crystal  system  functional  remark  minimum Ti–Cu separation [Å]  Bader charge q_B of the Ti impurity [e]  solute-induced expansion normal to the boundary (relative to the clean boundary) [Å]
Ti at the Σ3 (111)[1-10] symmetric tilt grain boundary (coherent twin) in fcc Cu  substituting for Cu, 3.01 solute atoms per nm²  r2SCAN  the solute's site lies off the boundary plane  2.53  1.37  0.09